* tin disulfide [Fd$\bar{3}$m]: GGA-PBE (remark: doubtful) total (electronic + ionic) dielectric constant 14.0; vs measured: SnS2 (P-3m1): static permittivity 6.2 (along c, infrared reflectivity)
* phenacite-type germanium nitride, -2.4% isotropic strain within the (0001) plane: GGA-PBEsol total (electronic + ionic) dielectric constant 10.5; vs measured: Ge3N4 (amorphous): static permittivity 8 (CVD film)